Computed values

When As2Na2Th in P-3m1 (+2.4% biaxial strain in the (11-20) plane, other dimensions held) is calculated with PBEsol, the strain energy per atom is 8.832 meV atom⁻¹ and the average in-plane stress (tensile positive) is 2.130 GPa. When AgAuIr2Sn8 in I4/mmm (+4.5% shear strain between [001] and [100]) is calculated with MACE-MPA-0 (machine-learned potential), the strain energy per atom is 3.049 meV atom⁻¹ and the shearing stress is 0.886 GPa. When Ag2MgSe4Si in I-42m (-1.5% uniaxial strain along [001]) is calculated with r²SCAN+SOC, the strain energy per atom is 0.561 meV atom⁻¹ and the uniaxial stress σ (positive in tension) is -0.467 GPa. We ran PET-OMAD-S (machine-learned potential) on CsN4RbV2 in F-43m (-1% uniaxial strain along [110]) and found that its strain energy per atom is 0.572 meV atom⁻¹ and its uniaxial stress σ (positive in tension) is -1.061 GPa. We ran r²SCAN+rVV10 on Mo3Se8W in P-6m2 (+1.5% uniaxial strain along [11-20]) and found that its strain energy per atom is 2.457 meV atom⁻¹ and its uniaxial stress σ (positive in tension) is 2.500 GPa. When CoSb2-type iridium dinitride (+0.75% uniaxial strain along [100]) is calculated with PBEsol, the strain energy per atom is 1.145 meV atom⁻¹ and the uniaxial stress σ (positive in tension) is 5.382 GPa. We ran SevenNet-l3i5 (machine-learned potential) on HfMoSi2C4 in P3m1 (+2% biaxial strain in the (0001) plane, other dimensions held) and found that its strain energy per atom is 14.38 meV atom⁻¹ and its average in-plane stress (tensile positive) is 8.792 GPa. We ran r²SCAN+rVV10 on ClPo in C2/m (+0.75% biaxial strain in the (001) plane) and found that its strain energy per atom is 0.700 meV atom⁻¹ and its average in-plane stress (tensile positive) is 0.485 GPa. We ran MACE-MPA-0+D3(BJ) (machine-learned potential) on HfZrS4 in P-3m1 (+2.25% biaxial strain in the (0001) plane, other dimensions held) and found that its strain energy per atom is 12.27 meV atom⁻¹ and its average in-plane stress (tensile positive) is 3.745 GPa. We ran PBEsol on Ga3AlPSb3 in Cm (-2% biaxial strain in the (010) plane) and found that its strain energy per atom is 8.130 meV atom⁻¹ and its average in-plane stress (tensile positive) is -2.468 GPa. We ran mBEEF on 2H-SiC in P63mc (+4.5% shear strain between [11-20] and [1-100]) and found that its strain energy per atom is 14.01 meV atom⁻¹ and its shearing stress is 9.727 GPa. We ran LDA on ZrP2O6F2 in P-3m1 (+3% biaxial strain in the (0001) plane, other dimensions held) and found that its strain energy per atom is 16.32 meV atom⁻¹ and its average in-plane stress (tensile positive) is 6.381 GPa. We ran optPBE-vdW on GeSi3 in P-4m2 (+0.75% biaxial strain in the (001) plane) and found that its strain energy per atom is 1.104 meV atom⁻¹ and its average in-plane stress (tensile positive) is 1.131 GPa. We ran r2SCAN on InO8Sc3Sr2 in Cm (+0.75% biaxial strain in the (100) plane) and found that its strain energy per atom is 1.225 meV atom⁻¹ and its average in-plane stress (tensile positive) is 2.020 GPa. When normal spinel magnesium aluminum oxide (-2.4% biaxial strain in the (111) plane, other dimensions held) is calculated with r2SCAN, the strain energy per atom is 18.91 meV atom⁻¹ and the average in-plane stress (tensile positive) is -13.61 GPa. We ran r2SCAN on Al4N3P in P-43m (+0.75% biaxial strain in the (001) plane) and found that its strain energy per atom is 0.998 meV atom⁻¹ and its average in-plane stress (tensile positive) is 1.781 GPa.